DFT results

## gas-phase dissociative electron attachment e⁻ + Cu(acac)(NMe3) → Cu(NMe3) + acac⁻, acac: acetylacetonato
ωB97M-V//ωB97X-D3(BJ) results
remark: not checked against measurements
thermochemical threshold at 0 K: 1.38 eV

## amorphous Ga-Zn oxide (Ga:Zn = 1:1), Ga atom (bonded to 4 O; 3.90 Å from the defect) at an O vacancy (charge +2; the missing O was bonded to 2 Ga and 1 Zn; nearest metals Zn at 1.6 Å, Ga at 2.2 Å, Ga at 2.6 Å, Zn at 3.2 Å and Ga at 3.3 Å)
r²SCAN results
remark: such values missed their lab check; a learned potential made the glass; includes a lasting rearrangement of the glass; the sign means little, as η is near 1
C_Q(⁷¹Ga): -13.5 MHz
electric field gradient asymmetry parameter: 0.94

## 1L Al2SeTe2 (α-In2Se3 prototype, bottom→top Se-Al-Te-Al-Te), fixed-lattice homogeneous switching, polar form whose fourfold metal lies below
r2SCAN+rVV10 results
remark: not checked against measurements
energy barrier to reverse the polar form: 159.43 meV per 5-atom cell
Eb (reversed → polar): 77.50 meV per 5-atom cell

## a Si dangling bond (backed by three Si) with B in place of the Si near the interface of HfO2 on Si(001), 0.7 Å into the Si from interface 2, the lower (001) face of Si against HfO2
HSE results
remark: one site in one model
net spin moment of the cell at charge -1: 1 μ_B
d_min of the B atom (bond to Si, q = -1): 2.011 Å
partial charge of the boron atom from intrinsic atomic orbitals, charge state -1: -0.77 e
largest Hirshfeld-projected spin on any one atom, an B atom, charge state -1: 0.41 μ_B

## rhodium silicide (RhSi) (Pnma), solute Ni atoms, element-rich limits at μi = μi(pure element) or where a vacancy formation energy reaches zero, other compounds neglected
PBEsol on r2SCAN geometries results
remark: not checked against measurements
Rh-rich equilibrium activation enthalpy of interstitial diffusion, with its most stable site as the zero of energy: 2.20 eV
Si-rich equilibrium activation enthalpy of interstitial diffusion, with its most stable site as the zero of energy: 3.97 eV

## Cu monomer on Os(0001)
GGA-PBEsol results
remark: the same calculation in r2SCAN+rVV10 missed its lab check on barriers
minimum activation energy for surface diffusion by hopping: 0.166 eV

## reaction Ru(CH2CHCHCH2)(PhEt)* → Ru(CH2CHCCH2)(PhEt)* + H* on Ru(10-15) precovered with 5.9 NH per nm², 1.69 nm² cell, PhEt: ethylbenzene
RPBE//rev-vdW-DF2 results
remark: the layer rearranges into a higher form than its reference, and a lower one may exist; the search may have missed a lower arrangement of the layer
transition-state level on the energy profile, with the gas-phase reactant as zero: 1.96 eV

## hafnon (hafnium silicate), cobalt interstitial
HSE results
remark: a lower state may be missing; this method missed its lab check on levels
ZPL (e⁻ capture at q = +2): 4.10 eV
lattice reorganization energy λ (e⁻ capture, initial q = +2): 1.09 eV
mean phonon energy ħω for electron capture at q = +2: 71 meV
lower limit on the Huang–Rhys factor for electron capture by a center of charge +2: 15.2
configuration-coordinate crossing-point barrier for electron capture by the +2 charge state: 2.09 eV
vertical emission energy for radiative electron capture by the +2 state: 3.02 eV